Computed values

Crystal & Space group & System & Method & Remark & Result \\
\hline
CdBiSb & P1 & - & r2SCAN-L & - & density of states within about 0.4 eV of the Fermi energy 0.392 states/eV per atom \\
Cd₄FeOSe₄ & #82 & (100) facet, 9.1 Å thick film & DFT-PBEsol & - & specific surface energy 0.58 J/m2 \\
TiNbCo₄Al₂ & #115 & - & DFT-r2SCAN & - & density of states within about 0.4 eV of the Fermi energy 0.773 states/eV per atom \\
TiMoC & #160 & (112̄0) facet, 6.0 Å thick film & DFT-HSE06 & - & density of states within about 0.2 eV of the Fermi energy 0.538 states/eV per atom \\
iron monoaluminide (FeAl) & #74 & (001) facet, 12.3 Å thick film & DFT-PBEsol & - & density of states within about 0.2 eV of the Fermi energy 0.899 states/eV per atom; DOS spin polarization near EF -40.41 %; maximum spin magnetic moment on a single atom 2.127 μB \\
NaAuS₂O₈ & #14 & neutral Va_Na center, 48-atom supercell & DFT-r2SCAN & - & total magnetic moment per cell 1 μB; maximum spin magnetic moment on a single atom 0.048 μB \\
CaPbS₂ & #123 & - & DFT-r2SCAN & - & volume per atom 25.1 Å³/atom \\
Ba2PdSe & R-3m & neutral Pd-on-Se antisite, 28-atom cell, from the pure elements & DFT-HSE06 & doubtful: it includes the strain energy of another functional's geometry & formation energy E_f 3.41 eV \\
PtPdZn₄ & - & (100) thin film, ~8 Å thick, indexed on the ordered crystal's axes, outermost Zn replaced by Cd & DFT-r2SCAN & - & density of states within about 0.2 eV of the Fermi energy 0.332 states/eV per atom \\
thallium(III) fluoride (TlF₃) & #62 & (100) facet, 8.8 Å thick film & DFT-HSE06 & - & ionization energy 9.69 eV \\
Nb₂CuC MAX phase & - & (112̄0) facet, 7.8 Å thick film & DFT-HSE06 & - & WF 3.18 eV \\
Mg2Cd3HgTe6 & P-4m2 & Be substituting for Mg, 1 in 8 & DFT-HSE06 & - & theoretical widest gap in the density of states around EF 1.554 eV; theoretical gap between the highest occupied and lowest unoccupied levels 1.554 eV \\
CoZnSb & #216 & Pb_Sb center, on 1 of 8 sublattice sites & LAK & - & density of states within about 0.4 eV of the Fermi energy 0.713 states/eV per atom \\
HfZr₃SiN₂ & #5 & - & DFT-r2SCAN & - & density of states within about 0.4 eV of the Fermi energy 0.501 states/eV per atom \\
NiCu2Zn3 & P-3m1 & neutral Cu-on-Zn antisite (next to 7 Cu and 1 Ni), 36-atom cell & DFT-r2SCAN & - & density of states within about 0.4 eV of the Fermi energy 0.345 states/eV per atom \\
SrCu2As2 & P4/nmm & (100) surface, 4.2 Å film & DFT-r2SCAN & - & mean nearest-neighbor separation 2.515 Å; distance between the top and bottom atomic planes of the slab 2.789 Å; smallest interatomic separation 2.372 Å \\